Simulation summary

With PBEsol on HSE06 geometries, we obtain for a Mn atom occupying a Ga lattice site (MnGa) in monoclinic gallia (charge +1, spin 3/2, on the Ga site with 6 O at a mean 2.00 Å, about Cs symmetry, nucleus: Ga with 4 O at 1.82 to 1.87 Å, 3.35 Å from the atom with the most spin, mean of 2 alike) a ⁶⁹Ga quadrupolar coupling constant CQ of 16.9 MHz and a spin density integrated over the atom's Voronoi cell of 0.005 electrons.

With r2SCAN on HSE06 geometries, we obtain for Ga on N's site in wurtzite GaN in P63mc (charge +1, spin 3/2, about C3v symmetry, nucleus: Ga with 4 N at 1.92 to 1.96 Å, 4.94 Å from the atom with the most spin, mean of 3 alike) a ⁶⁹Ga quadrupolar coupling constant CQ of -10.6 MHz and a spin density integrated over the atom's Voronoi cell of 0.008 electrons.